Calculated properties

r2SCAN50 gives CdHfO3 [R-3, rhombohedral] (+2.4% isotropic strain within the (10-10) plane) a calculated bandgap of 7.68 eV.

DFT-HSE06 gives La2PtZnSi2 [P-6m2, hexagonal] a calculated bandgap of 0.00 eV.

BEEF-vdW predicts that laitakarite (Bi4Se2S) has a N(E) within ~0.2 eV of EF of 0.138 states/eV per atom.

SevenNet-l3i5+D3(BJ) (machine-learned potential) gives GdTeF [P4/nmm, tetragonal] an E_f of -2.64 eV atom⁻¹.

r2SCAN+SOC gives Li3CeBi2 [P-3m1, trigonal] (+1.5% (10-10) biaxial strain, out-of-plane dimension fixed) a maximum local spin moment of 1.020 μ_B and a largest single-atom μ_orb (magnitude) of 0.229 μ_B.

DFT-PBEsol predicts that CaMnSn [P4/nmm, tetragonal] (in the CaRhSn lattice) has a N(E) within ~0.2 eV of EF of 0.817 states/eV per atom, a spin polarization ratio near the Fermi energy of -17.66 % and a maximum local spin moment of 3.392 μ_B.

DFT (LDA) predicts that CePdBi [P63/mmc, hexagonal] has an E_f of -0.66 eV atom⁻¹.

DFT-HSE06 gives CaZnAs [C2/m, monoclinic] an average volume per atom of 23.0 Å^3/atom.

r2SCAN+D3(BJ) gives CsRb2TaPo4 [I-42m, tetragonal] a calculated bandgap of 1.35 eV.

rVV10 gives MgV2F6 [C2/m] (remark: not the ground state) an isotropic shear modulus μ (Hill approximation) of 23.42 GPa, a polycrystalline Young's modulus (Hill) of 59.36 GPa, a maximum local spin moment of 2.385 μ_B and a Poisson's ratio (Voigt–Reuss–Hill average) of 0.267.

MEAM (force field) predicts that FeCo3Mn4 [Im-3m] has a polycrystalline longitudinal elastic wave velocity vl of 5.370 km s⁻¹, an aggregate shear-wave velocity VS of 2.366 km s⁻¹ and a Debye temperature ΘD from the average sound velocity of 352.5 K.

PET-OMAD-S (machine-learned potential) gives WPd3 [I4/mmm, tetragonal] an average volume per atom of 14.5 Å^3/atom.